DFT results

## Dy5Se6S in C2/m, No. 12
r2SCAN+rVV10 results
largest principal plasma frequency: 3.24 eV
plasma frequency anisotropy ω_p,max/ω_p,mid: 2.3

## Nb4PTe4 in Pbam, No. 55
r2SCAN+rVV10 results
largest principal plasma frequency: 2.36 eV
plasma frequency anisotropy ω_p,max/ω_p,mid: 3.0

## Rh3TbB2 in P6/mmm, No. 191
r2SCAN+rVV10 results
largest principal plasma frequency: 7.55 eV
plasma frequency anisotropy ω_p,max/ω_p,mid: 2.5